Calculated properties

* cubic ScN: PBEsol density of states within about 0.2 eV of the Fermi level 0.029 states/eV per atom, shear modulus (Hill average) 167.5 GPa, Young's modulus (Hill average) 398.6 GPa, elastic constant C11 430.3 GPa, elastic constant C12 106.0 GPa, elastic constant C44 171.2 GPa